Calculated properties

Task: estimate the MACE-MPA-0 (machine-learned potential) result for Zn3S2Te (P63mc, hexagonal).
Answer: volume 23 Å³/atom

Q: What does rMS-RPBEl give for a neutral vacant P site (VP) (site 4 of 8) in Ta3Nb5P8 (Cm, monoclinic) (32 atoms per supercell)?
A: The electronic DOS in a window of about ±0.4 eV centered on the Fermi energy is 0.325 states/eV per atom.

Task: estimate the SCAN+rVV10 result for a neutral interstitial F atom (F_i) in InGa5PAs5 (Pm, monoclinic) (24-atom supercell, referenced to the pure elements) (remark: doubtful: it includes the strain energy of another functional's geometry).
Answer: E_f -2.0 eV

Q: What does PBEsol give for Ag2AlGaSe4 (Pc)?
A: The volume is 24 Å³/atom.

Task: estimate the PBEsol result for Na2CoSnO4 (P2/m, monoclinic).
Answer: maximum local spin moment 2.536 Bohr magnetons

Task: estimate the PBEsol result for a (100)-oriented BaAgSi surface (Immm, orthorhombic) (4.5-Å-thick slab).
Answer: work function 3.1 eV

Q: What does r2SCAN give for a (110)-oriented zinc-blende lithium chloride surface (15.4-Å-thick slab)?
A: The CBM depth below vacuum is 1.3 eV.

Task: estimate the r2SCAN result for I substituting for Te (site 3 of 3) in SiTe (P-3m1) (1 in 24).
Answer: electronic DOS in a window of about ±0.4 eV centered on the Fermi energy 0.173 states/eV per atom